Simulation summary

Within PBEsol on HSE06 geometries, S on C's site next to S on C's site in C (Fd-3m) (charge -1, spin 1/2, about Cs symmetry, nucleus: C with 2 C at 1.48 Å and 2 S at 1.66 to 1.92 Å, 1.66 Å from the atom with the most spin, mean of 2 alike) is found to have an isotropic HFCC for ¹³C of 14.4 MHz, a dipolar ¹³C hyperfine coupling constant T (A∥ = a_iso + 2T) of 10.0 MHz and a spin density integrated over the atom's Voronoi cell of 0.092 electrons.